Computed values

MACE-MPA-0 (machine-learned potential) predicts that ordered Sn0.25Si0.25Ge0.5 [P3m1, #156] (+1.5% strain applied along the [1-100] axis) has a volume of 25.4 Å³/atom.
PBEsol gives In2GaAl3N6 [Cm, #8] (-0.8% strain applied along the [010] axis) a mean electron effective mass of 0.19 m_e.
PBEsol gives B2NP [R3m, #160] (remark: doubtful: the gap is so narrow that the bands may be crossed or inverted) a theoretical smallest direct gap of 1.313 eV.
PET-MAD-S 1.6 (machine-learned potential) predicts that ScPb2TaS6 [Fm-3m, #225] has a volume of 23.2 Å³/atom.